Computed values

1. diamond (carbon), S(C)-Si(C) associate, charge -1, spin 1/2, about Cs symmetry, nucleus: C with 3 C at 1.50 Å and 1 S at 1.97 Å, with the most spin: DD-PBE0 on HSE06 geometries carbon-13 contact hyperfine coupling 194 MHz, dipolar ¹³C hyperfine coupling constant T (A∥ = a_iso + 2T) 38.7 MHz, Voronoi atomic spin population ρ 0.330 electrons
2. 4H-carborundum, Ir(Si) center, 4H polytype, charge -2, spin 3/2, on the hexagonal site of Si, about C3v symmetry, nucleus: C with 3 Si at 1.82 to 1.83 Å and 1 Ir at 2.08 Å, 2.08 Å from the atom with the most spin: PBEsol on HSE06 geometries carbon-13 contact hyperfine coupling 4.08 MHz, dipolar ¹³C hyperfine coupling constant T (A∥ = a_iso + 2T) 2.93 MHz, Voronoi atomic spin population ρ 0.161 electrons